tetragonal hafnium(IV) oxide by HSE06@PBE => calculated band gap 6.55 eV; vs lab value: HfO2 (monoclinic, P21/c): band gap = 5.7 eV
LuNiP (F-43m), (110) facet, 8.2 Å film by DFT (PBEsol) (remark: doubtful: the gap is so narrow that the bands may be crossed or inverted) => calculated band gap 0.02 eV